Calculated properties

## β-dimolybdenum nitride
PBEsol results
spin moment of Mo: 0.00 μB

## molybdenum oxydichloride (C2/m)
r²SCAN+U+rVV10 results
spin moment of Mo: 1.09 μB